formula  space group  functional  remark  result
La7Sr20O26  Fm-3m  r²SCAN  -  maximum local magnetic moment 0.13 μB; μ0M 0.00 T; absolute DOS spin polarization at EF 0.00 %; energetic preference for ferromagnetism over the lowest-lying alternative ordering -21.2 meV per magnetic atom
NaCa3Gd4Ti3Ta4NbO28  P2/m  r²SCAN  -  maximum local magnetic moment 6.81 μB; μ0M 0.00 T; energetic preference for ferromagnetism over the lowest-lying alternative ordering -1.5 meV per magnetic atom
MoO2H  Pmn21  r2SCAN+U  -  maximum local magnetic moment 1.74 μB; μ0M 0.00 T; energetic preference for ferromagnetism over the lowest-lying alternative ordering -37 meV per magnetic atom
Ni3GaTeSe  P63mc  r²SCAN  the magnetic order is undecided  maximum local magnetic moment 0.17 μB; μ0M 0.00 T; absolute DOS spin polarization at EF 0.00 %; energetic preference for ferromagnetism over the lowest-lying alternative ordering -1 meV per magnetic atom
Sr7CaIr2O12  R32  r²SCAN  -  maximum local magnetic moment 0.47 μB; μ0M 0.07 T; energetic preference for ferromagnetism over the lowest-lying alternative ordering 2 meV per magnetic atom
Fe2Ge3  P-4c2  r²SCAN  -  maximum local magnetic moment 1.87 μB; μ0M 0.00 T
Co2Fe  I4/mmm  r²SCAN  -  maximum local magnetic moment 2.99 μB; μ0M 2.26 T; absolute DOS spin polarization at EF 58 %; energetic preference for ferromagnetism over the lowest-lying alternative ordering 239 meV per magnetic atom
Pb9Mn3O16  P-4n2  r2SCAN+U  -  maximum local magnetic moment 2.68 μB; μ0M 0.00 T; energetic preference for ferromagnetism over the lowest-lying alternative ordering -1 meV per magnetic atom
Rb3Cu2ZnF9  Cmcm  r²SCAN  -  maximum local magnetic moment 0.73 μB; μ0M 0.00 T; energetic preference for ferromagnetism over the lowest-lying alternative ordering -30 meV per magnetic atom
Ir2SrSb2  P4/nmm  r²SCAN  the magnetic order is undecided  maximum local magnetic moment 0.27 μB; μ0M 0.03 T; absolute DOS spin polarization at EF 24 %; energetic preference for ferromagnetism over the lowest-lying alternative ordering 0.0 meV per magnetic atom
HfMnO3  R-3  r2SCAN+U  -  maximum local magnetic moment 4.23 μB; μ0M 0.00 T; energetic preference for ferromagnetism over the lowest-lying alternative ordering -12 meV per magnetic atom
VTaC2  R-3m  r²SCAN  -  maximum local magnetic moment 0.57 μB; μ0M 0.00 T; absolute DOS spin polarization at EF 0.00 %; energetic preference for ferromagnetism over the lowest-lying alternative ordering -11 meV per magnetic atom
Fe4TlLiO8  F-43m  r2SCAN+U  -  maximum local magnetic moment 3.99 μB; μ0M 0.00 T; energetic preference for ferromagnetism over the lowest-lying alternative ordering -24 meV per magnetic atom
ScTa2S6  P-31m  r2SCAN+rVV10  -  maximum local magnetic moment 0.24 μB; μ0M 0.06 T; absolute DOS spin polarization at EF 91 %; energetic preference for ferromagnetism over the lowest-lying alternative ordering 12 meV per magnetic atom
Mo3Ni2Cs2O12  P213  r2SCAN+U  the magnetic order is undecided  maximum local magnetic moment 1.72 μB; μ0M 0.00 T; energetic preference for ferromagnetism over the lowest-lying alternative ordering -1 meV per magnetic atom
magnesium cobaltite  Imma  r²SCAN  -  maximum local magnetic moment 2.68 μB; μ0M 0.00 T; energetic preference for ferromagnetism over the lowest-lying alternative ordering -39 meV per magnetic atom